Simulation summary

compound	symmetry	system	functional	rise of the phonon-limited resistivity with temperature at 300 K [% per K]
Zr$_{2}$CBi	P6$_{3}$/mmc, no. 194	-	Ziman's formula (on r²SCAN's electron-phonon coupling, with PBEsol's spin-orbit correction)	0.370
Bi$_{2}$ZnZr$_{6}$	P$\bar{6}$2m, no. 189	-	Ziman's formula (on r²SCAN's electron-phonon coupling, with PBEsol's spin-orbit correction)	0.357
Al$_{6}$PtTh	P4/mmm, no. 123	-	Ziman's formula (on r²SCAN's electron-phonon coupling, with PBEsol's spin-orbit correction)	0.368
Sc4TaN5	Immm	-	Ziman's formula (on r²SCAN's electron-phonon coupling, with PBEsol's spin-orbit correction)	0.392
SnPdSc	P$\bar{6}$2c, no. 190	-	Ziman's formula (on r²SCAN's electron-phonon coupling, with PBEsol's spin-orbit correction)	0.348
ScPd5Sb	P4/mmm	-	Ziman's formula (on r²SCAN's electron-phonon coupling, with PBEsol's spin-orbit correction)	0.352
Hf$_{3}$BN$_{2}$	Immm, no. 71	-	Ziman's formula (on r²SCAN's electron-phonon coupling, with PBEsol's spin-orbit correction)	0.457
ordered Hf$_{0.5}$Ti$_{0.5}$W$_{2}$	F$\bar{4}$3m, no. 216	-	Ziman's formula (on r²SCAN's electron-phonon coupling, with PBEsol's spin-orbit correction)	0.366
Ir$_{2}$MgSc$_{3}$	P$\bar{3}$m1, no. 164	spin-orbit: if heavy	Ziman's formula (on r²SCAN's electron-phonon coupling, with PBEsol's spin-orbit correction)	0.378
Mg2IrCu3	R-3m	-	Ziman's formula (on r²SCAN's electron-phonon coupling, with PBEsol's spin-orbit correction)	0.360
Os$_{2}$ZrSc	Fm$\bar{3}$m, no. 225	-	Ziman's formula (on r²SCAN's electron-phonon coupling, with PBEsol's spin-orbit correction)	0.367
Pb$_{2}$Pd$_{3}$Sb	P6$_{3}$/mmc, no. 194	spin-orbit: if heavy	Ziman's formula (on r²SCAN's electron-phonon coupling, with PBEsol's spin-orbit correction)	0.342
Rh$_{2}$HfSc	Fm$\bar{3}$m, no. 225	-	Ziman's formula (on r²SCAN's electron-phonon coupling, with PBEsol's spin-orbit correction)	0.350
Sc2GaSn3	I41/amd	-	Ziman's formula (on r²SCAN's electron-phonon coupling, with PBEsol's spin-orbit correction)	0.352
LiSc2Pt2	Immm	-	Ziman's formula (on r²SCAN's electron-phonon coupling, with PBEsol's spin-orbit correction)	0.364
TaZr$_{2}$Ge$_{2}$	P4/mbm, no. 127	-	Ziman's formula (on r²SCAN's electron-phonon coupling, with PBEsol's spin-orbit correction)	0.367
HfNb3C4	Pm-3m	-	Ziman's formula (on r²SCAN's electron-phonon coupling, with PBEsol's spin-orbit correction)	0.402
IrMg$_{2}$Lu	Cmcm, no. 63	-	Ziman's formula (on r²SCAN's electron-phonon coupling, with PBEsol's spin-orbit correction)	0.353
Y3SnN2	P63/mmc	-	Ziman's formula (on r²SCAN's electron-phonon coupling, with PBEsol's spin-orbit correction)	0.368
W$_{3}$Si$_{4}$	I4/mmm, no. 139	-	Ziman's formula (on r²SCAN's electron-phonon coupling, with PBEsol's spin-orbit correction)	0.399
ScHfTi6N8	Fm-3m	spin-orbit: if heavy	Ziman's formula (on r²SCAN's electron-phonon coupling, with PBEsol's spin-orbit correction)	0.421
HfTa3Ga2	P-6m2	spin-orbit: if heavy	Ziman's formula (on r²SCAN's electron-phonon coupling, with PBEsol's spin-orbit correction)	0.351
HfTiN2	P63/mmc	spin-orbit: if heavy	Ziman's formula (on r²SCAN's electron-phonon coupling, with PBEsol's spin-orbit correction)	0.431
Pb$_{3}$Zr$_{5}$	P6$_{3}$/mcm, no. 193	-	Ziman's formula (on r²SCAN's electron-phonon coupling, with PBEsol's spin-orbit correction)	0.349
Zr$_{2}$Sc$_{3}$Sb$_{3}$	P6$_{3}$/mcm, no. 193	-	Ziman's formula (on r²SCAN's electron-phonon coupling, with PBEsol's spin-orbit correction)	0.366
Hf$_{2}$Si	I4/mcm, no. 140	-	Ziman's formula (on r²SCAN's electron-phonon coupling, with PBEsol's spin-orbit correction)	0.367
HfZrMo4	F-43m	-	Ziman's formula (on r²SCAN's electron-phonon coupling, with PBEsol's spin-orbit correction)	0.371